DFT results

Mg-substituted polar orthorhombic HfO2 with Mg on 3.12% of cation sites and 1.56% of the O sites vacant to compensate it, (001) epitaxial film, biaxial strain of 0%, alloy modelled by one Hf31MgO63 SQS, spatially uniform switching via a tetragonal structure
functional: r2SCAN meta-GGA
remark: the same calculation in r2SCAN+rVV10 missed its lab check; the tetragonal structure is distorted; real films switch at far lower fields
intrinsic Ec from the steepest slope of the path (forward): 18.1 MV/cm
intrinsic coercive field from the maximum slope of the switching path, backward: 14.7 MV/cm

low-density a-InGaZnO4 model with ρ = 4.75 g·cm⁻³, O atom (bonded to 2 In, 1 Ga and 1 Zn; 3.25 Å from the defect) at an O vacancy (charge +2; the missing O was bonded to 2 In and 1 Ga; nearest metals Ga at 2.0 Å, In at 2.4 Å, Zn at 2.8 Å, Ga at 2.8 Å and In at 2.8 Å)
functional: HSE06 on r2SCAN geometries
remark: such values missed their lab check; a learned potential made the glass; includes a lasting rearrangement of the glass
¹⁷O quadrupolar coupling constant C_Q: 4.68 MHz

substitutional N at the O site in a-InGaZnO with In:Ga:Zn = 3:1:2, relative to half a molecule each of N2 and O2, electron chemical potential at the CBM, O site originally bonded to In at 2.07, 2.13 and 2.15 Å
functional: HISS
remark: a learned potential made the glass; not checked against measurements, and a related check on crystals missed; one site in one model; includes a lasting rearrangement of the glass
formation energy at charge +1: 5.93 eV

Cl-terminated Si(001)-(2×1) with rebonded SB steps, reaction Si2H6(g) + Cl* → SiH3* + SiH3Cl(g) (exchange with a surface group; the two bonds swap partners) at a surface Si atom that is rebonded to a step, periodic surface cell, 4.73 nm²
functional: transition-state theory on rev-vdW-DF2//r2SCAN+rVV10
remark: not checked against measurements
log10 of the reaction rate per free site in s⁻¹ from the gas at 1 Torr and 400 °C: -12.8
log10 of the reaction rate per free site in s⁻¹ from the gas at 1 Torr and 600 °C: -9.4
log10 of the reaction rate per free site in s⁻¹ from the gas at 1 Torr and 800 °C: -7.3
log10 of the reaction rate per free site in s⁻¹ from the gas at 1 Torr and 1000 °C: -5.8
log10[k(400 °C)/s⁻¹], starting from the adsorbed state: -4.3
log10[k(600 °C)/s⁻¹], starting from the adsorbed state: -0.6

Σ21 (111) twist grain boundary in fcc Ir
functional: RPBE
remark: the same calculation in r2SCAN missed its lab check
GBE (grain boundary energy): 0.820 J m⁻²

(0001) surface of fluorinated α-Al2O3, 15.3 F atoms/nm², reaction Al(NH3)2* + 3 F* → Al vacancy + AlF3(NH3)2(g) at a top Al atom (originally bonded to 3 O and 3 F), 1.37 nm^2 surface supercell
functional: r2SCAN+rVV10
remark: not checked against measurements
etch product desorption energy: 2.50 eV

cyclo[CCHCHCHCHCH] adsorbed on Cu(111)
functional: rev-vdW-DF2
net QTAIM charge on the adsorbate: -0.35 e
work function change upon adsorption at one adsorbate per 0.9 nm²: -0.71 eV
largest harmonic frequency of the adsorbed species: 3098 cm-1

the gas-phase ligand exchange CuI + Al(CH3)3 → Cu(CH3) + Al(CH3)2I
functional: collision-limit rate theory on PW6B95-D3(BJ)//ωB97X-D3(BJ)
remark: not checked against measurements; no saddle was found, and the real rate may be far lower; the pair may be trapped as a complex
log10 of an upper limit on the rate constant (cm³ molecule⁻¹ s⁻¹) at 100 °C in the high-pressure limit: -12.8
log10 of an upper limit on the rate constant (cm³ molecule⁻¹ s⁻¹) at 200 °C in the high-pressure limit: -12.0
log10 of an upper limit on the rate constant (cm³ molecule⁻¹ s⁻¹) at 300 °C in the high-pressure limit: -11.4
log10 of an upper limit on the rate constant (cm³ molecule⁻¹ s⁻¹) at 400 °C in the high-pressure limit: -11.1

magnesium–rhenium neutral-atom pair in isolation, lowest state found, E_int/Vnn, with Vnn the nuclear repulsion energy
functional: scalar-relativistic r2SCAN
remark: not checked against measurements; lacks spin-orbit coupling, which matters here
screening function at r = 2.6 Å: -5.84e-05

oxygen vacancy complexed with sulfur in the vicinity of the interface of amorphous Al2O3 with bixbyite-type In2O3(001), z = 0.1 Å into amorphous Al2O3, with z = 0 at interface 1
functional: HISS
remark: one site in one model; a nearby site is lower; a lower state of another sort isn't counted; a lower structure may be missing; not checked against measurements
passivation reaction energy (negative if exothermic) exchanging atoms with orthorhombic S8 (Fermi level at mid-gap of bixbyite In2O3): 1.38 eV
passivation reaction energy (negative if exothermic) from H2S, releasing H2 (Fermi level at mid-gap of bixbyite In2O3): 1.88 eV

single bismuth atom adsorbed on a suspended InSe monolayer
functional: HSE06 hybrid DFT
remark: such sites, shapes and spins missed their lab check
total spin moment, charge state +2: 1 μ_B
nearest-neighbour Bi–Se distance in charge state +2: 2.71 Å
h_Bi above the outer atomic plane (q = +2): 1.82 Å
q_Bader(Bi), charge state +2: 0.90 e
total spin moment, charge state +1: 2 μ_B
nearest-neighbour Bi–Se distance in charge state +1: 2.69 Å

orthorhombic LaNiSn in Pnma, structure optimized with r2SCAN, axes chosen so that a > c > b
functional: HSE06 + Boltzmann transport with a constant relaxation time
remark: the same calculation in r2SCAN missed its lab check on Hall coefficients for a constant mean free path
295 K ordinary Hall coeff. (low field, B along a, − for electrons, + for holes): 7.08 ×10⁻¹⁰ m³/C
low-field ordinary Hall constant at 295 K for a field applied along the b direction (positive if hole-like): 5.46 ×10⁻¹⁰ m³/C
low-field ordinary Hall coeff. (295 K, B ∥ c, n-type negative): 0.778 ×10⁻¹⁰ m³/C
direction-averaged ordinary low-field Hall coefficient RH at 295 K (negative for electrons): 4.44 ×10⁻¹⁰ m³/C